Simulation summary

substitutional P at the Al site 2.2 Å below the Al/Ir-terminated IrAl(110) surface | RPBE on rescaled rev-vdW-DF2 geometries (remark: the same calculation in rev-vdW-DF2 missed its lab check on pure metals) | substitution energy (P taken from gaseous PH3 minus 3/2 H2, Al returned to solid Al): 2.12 eV | segregation energy (from the like site 4.4 Å deep, negative if this site is favored): -0.75 eV
a free-standing (100) film of 2 cation layers cut from polar orthorhombic (Pca21) ZrO2, polar axis c, with 2 H2O taken up on each face per 26 Å² cell | r2SCAN+rVV10 (remark: not checked against measurements) | mean bond length in cation layer 1 (counted from the surface, mean of both faces): 2.140 Å
the reaction AlH(CH3)I* → Al(CH3)I* + H* on Al-terminated Al3Ti(110) | RPBE//rev-vdW-DF2 | activation barrier from the adsorbed reactant: 0.36 eV | energy of the transition state relative to the gas-phase reactant: -0.85 eV
cuprite (Cu₂O), titanium at the copper position | r2SCAN with HSE06 band edges (remark: this method missed its lab check on levels) | zero phonon line (electron capture at charge +2): 1.20 eV | relaxation energy (electron capture at charge +2): 0.10 eV | emission width at 300 K (electron capture at charge +2): 0.17 eV
5-layer stack of MoS2 in AbA BcB AbA BcB CaC stacking, bottom-up stacking notation, uppercase anions | optB86b-vdW (remark: not checked against measurements) | lattice constant (fixed at the lone layer's): 3.161 Å | interlayer binding energy (per interface): 25.23 meV/Å² | electrostatic potential step (vacuum above minus below): -119.3 mV | out-of-plane 2D polarization (positive upward): -1.056 pC/m
SiI₃OC(CH₃)(CHC(CH₃)(O)) on the Co/Si-terminated CoSi₂(110) surface | r2SCAN+rVV10//rev-vdW-DF2 (remark: the same calculation in rev-vdW-DF2 missed its lab check; a lower, chelated state may have been missed) | adsorption energy (negative if bound): -2.60 eV | formation energy (against CH4(g), H2O(g), SiH4(g), HI(g) and H2(g)): 0.90 eV
hydroxylated α-cristobalite SiO₂(101) with 4.9 single silanols per nm², reaction O-AlMe2* + H2O + H2O → O-AlMe(OH)* + CH4 + H2O (co-reactant's ligand exchange; following O-H* + AlMe3 → O-AlMe2* + CH4; the grafted Al is bonded to one O and one OH of the surface), 1.63 nm² supercell | transition-state theory on RPBE//r2SCAN+rVV10 (remark: r2SCAN+rVV10 missed its lab check on barriers; other bonds change too) | log10 of the rate constant of crossing the barrier in s⁻¹ (from the adsorbed state, 100 °C): 8.8 | log10 of the rate constant of crossing the barrier in s⁻¹ (from the adsorbed state, 200 °C): 9.7 | log10 of the rate constant of crossing the barrier in s⁻¹ (from the adsorbed state, 300 °C): 10.3 | log10 of the rate constant of crossing the barrier in s⁻¹ (from the adsorbed state, 400 °C): 10.7
amorphous SiO₂ sandwiched between TiN(001) electrodes with 1.7 additional O atoms/nm², O atom (bonded to 2 Si at 1.64 to 1.68 Å and 1 Ti at 2.49 Å; 2.4 Å into the amorphous SiO2 from the electrode's outer plane) in a stack | PBEsol ΔSCF on r2SCAN geometries (remark: atoms' shifts narrowly missed their lab check; one small model of the interface; the shift's zero is unsure by a few tenths of an eV) | core-level O 1s binding-energy shift (relative to the mean line 3 to 5.5 Å from the metal in the amorphous SiO2): 0.66 eV | initial-state part of the O 1s shift (relative to the mean line 3 to 5.5 Å from the metal in the amorphous SiO2): 0.91 eV | final-state (screening) part of the O 1s shift (relative to the mean line 3 to 5.5 Å from the metal in the amorphous SiO2): -0.25 eV
the reaction Ru(acac)2* → Ru(CH3C(O)CHC(CH2)O)(acac)* + H* on Ru(10-15), acac: acetylacetonate | r2SCAN+rVV10//rev-vdW-DF2 (remark: the same calculation in rev-vdW-DF2 missed its lab check) | activation barrier from the adsorbed reactant: 0.29 eV
hydrolytic cleavage of the indium–arsenic bond of the InAs model compound InCl₂(H₂O)-AsH₂ by H2O in an aqueous medium, hydrolytic cleavage in neat water with 3 additional explicit waters | PBE0-D3(BJ)/SMD//B3LYP-D4 (remark: this method missed its lab check; includes the metal's uptake of water; the metal may hold too few waters) | Gibbs energy of the reactant complex relative to the separated reactants (25 °C): 0.9 kJ/mol | Gibbs energy of the first transition state relative to the separated reactants (H transfer, 25 °C): 75.3 kJ/mol | Gibbs energy of the intermediate relative to the separated reactants (with the bond whole and no new group other than water on the metal, 25 °C): 52.2 kJ/mol | Gibbs energy of the second transition state relative to the separated reactants (In-As breaks, 25 °C): 64.7 kJ/mol | Gibbs energy of the product complex relative to the separated reactants (25 °C): 57.1 kJ/mol
gas-phase dissociative ionization e⁻ + GeMe3(CH2Ph) → GeMe2(CH2Ph) + CH3⁺ + 2 e⁻ | r2SCAN-D4//ωB97X-D3(BJ) (remark: not checked against measurements) | thermochemical threshold energy at 0 K: 13.28 eV
tetragonal BaTiO3 (P4mm), Cr on Ba's site | r2SCAN with HSE06 band edges (remark: the perfect host is probably unstable at 0 K; this method missed its lab check on levels) | zero phonon line (electron capture at charge +2): 2.02 eV | relaxation energy (electron capture at charge +2): 1.09 eV | mean phonon energy (electron capture at charge +2): 74 meV | lower bound on the Huang Rhys factor (electron capture at charge +2): 14.7 | classical barrier to nonradiative capture (electron capture at charge +2): 0.20 eV | emission width at 300 K (electron capture at charge +2): 0.71 eV